First-principles data

When a tetragonal AgTaF6 (110)/cubic K2PdCl6 (110) heterostructure is calculated with r²SCAN+rVV10 with HSE06 band edges, the band offset VBM(AgTaF6) − VBM(K2PdCl6) is 0.11 eV and the band offset CBM(AgTaF6) − CBM(K2PdCl6) is 3.17 eV.
We ran r²SCAN+rVV10 with HSE06 band edges on a tetragonal CdZnTe2 (100) [zincblende (110)]/cubic RbBr (100) heterostructure and found that its band offset VBM(CdZnTe2) − VBM(RbBr) is 1.93 eV and its band offset CBM(CdZnTe2) − CBM(RbBr) is -1.90 eV.
When a hexagonal BN (0001)/hexagonal KSnAs (10-10) heterostructure is calculated with r²SCAN+rVV10 with HSE06 band edges, the band offset VBM(BN) − VBM(KSnAs) is -3.74 eV and the band offset CBM(BN) − CBM(KSnAs) is 0.91 eV.
When C2/c Y2SiO5(11-1) on R-3c Al2O3(0001) is calculated with r²SCAN+rVV10 with HSE06 band edges, the band offset VBM(Y2SiO5) − VBM(Al2O3) is 0.02 eV and the band offset CBM(Y2SiO5) − CBM(Al2O3) is -1.62 eV.
When a tetragonal AgGaS2 (110)/tetragonal AgAlS2 (110) heterostructure, coincidence cell 3 is calculated with r²SCAN+rVV10 with HSE06 band edges (remark: this method missed its lab check), the band offset VBM(AgGaS2) − VBM(AgAlS2) is 0.32 eV and the band offset CBM(AgGaS2) − CBM(AgAlS2) is -0.60 eV.
When a tetragonal InGaAs2 (100) [zincblende (110)]/tetragonal AgGaSe2 (101) heterostructure is calculated with r²SCAN+rVV10 with HSE06 band edges, the band offset VBM(InGaAs2) − VBM(AgGaSe2) is 0.55 eV and the band offset CBM(InGaAs2) − CBM(AgGaSe2) is -0.28 eV.
When F-43m AlP(110) on P31c Si3N4(10-10) is calculated with r²SCAN+rVV10 with HSE06 band edges, the band offset VBM(AlP) − VBM(Si3N4) is 1.30 eV and the band offset CBM(AlP) − CBM(Si3N4) is -2.58 eV.
We ran r²SCAN+rVV10 with HSE06 band edges on a vacancy-ordered double perovskite Cs2ZrCl6 (110)/tetragonal AlInAs2 (100) [zincblende (110)] heterostructure and found that its band offset VBM(Cs2ZrCl6) − VBM(AlInAs2) is -3.71 eV and its band offset CBM(Cs2ZrCl6) − CBM(AlInAs2) is -0.19 eV.
When a cubic AlP (110)/cubic BaTe (100) heterostructure is calculated with r²SCAN+rVV10 with HSE06 band edges, the band offset VBM(AlP) − VBM(BaTe) is -0.40 eV and the band offset CBM(AlP) − CBM(BaTe) is -0.18 eV.
We ran r²SCAN+rVV10 with HSE06 band edges on a B3 AlSb (110)/cubic InAs (110) heterostructure and found that its band offset VBM(AlSb) − VBM(InAs) is 0.19 eV and its band offset CBM(AlSb) − CBM(InAs) is 1.45 eV. Experimentally, the interface of AlSb with InAs has a valence band offset of 0.13 eV (in size) and a conduction band offset of 1.35 eV (AlSb's edge is the higher, InAs Gamma minimum to AlSb X minima).
When P42/mnm MnF2(100) on Pnma LaScO3(001) is calculated with r²SCAN+rVV10 with HSE06 band edges, the band offset VBM(MnF2) − VBM(LaScO3) is 0.53 eV and the band offset CBM(MnF2) − CBM(LaScO3) is -0.49 eV.
When a cubic CaS (100)/orthorhombic Sb2Se3 (100) heterostructure is calculated with r²SCAN+rVV10 with HSE06 band edges, the band offset VBM(CaS) − VBM(Sb2Se3) is -0.09 eV and the band offset CBM(CaS) − CBM(Sb2Se3) is 1.96 eV.